Computed values

Task: estimate the HSE06 result for H interstitial near the Si₃N₄–Si(001) interface (1.3 Å into the amorphous Si3N4 from interface 2, bonded to 1 N at charge +1, bonded to 1 Si at charge -1) (remark: one site in one model; the defect moves or rebonds away from this site).
Answer: total spin magnetization in charge state 0 1 Bohr magnetons, H–H bond length, the shortest bond of the H atom, in charge state 0 0.757 Å, Q(H) from IAO analysis, charge state 0 0.04 e and largest atomic Hirshfeld spin population, on Si, charge state 0 0.46 Bohr magnetons

Task: estimate the r2SCAN result for Co at the Σ5 [001] symmetric tilt grain boundary with (210) boundary plane in fcc Rh (substituting for Rh, 1.24 solute atoms per nm²).
Answer: minimum Co-Rh distance 2.32 Å, net Bader charge of the Co solute atom 0.45 e, extra boundary-normal displacement of the grains compared with the clean boundary (positive = expansion) -0.04 Å and moment on the Co solute atom 2.14 Bohr magnetons

Task: estimate the HSE06 on r2SCAN geometries result for an O atom (bonded to 2 In and 1 Ga; 3.36 Å from the defect) at an O vacancy (charge 0; the missing O was bonded to 1 In, 1 Ga and 2 Zn; nearest metals In at 1.4 Å, Zn at 1.8 Å, Zn at 2.6 Å, Ga at 3.0 Å and Ga at 3.6 Å) in amorphous InGaZnO_x (In/Ga/Zn molar ratio 3/1/2) (remark: such values missed their lab check; a learned potential made the glass).
Answer: ¹⁷O quadrupolar coupling constant C_Q 5.45 MHz

Q: What does rev-vdW-DF2 give for an ordered monolayer of the carboxylic acid C11H5F17O2 (R-COOH → RCOO* + H*, R = 1H,1H,2H,2H-perfluorodecyl, H* on a surface anion) on pristine (1̄11) facet of monoclinic-phase ZrO₂ (3.38 molecules per nm², 3 per cell)?
A: The gauche defect count of the molecular tails is 1 per cell, the average number of bonds formed with the substrate is 2 per molecule and the average length of the bonds between the molecule's oxygen and surface zirconium is 2.26 Å.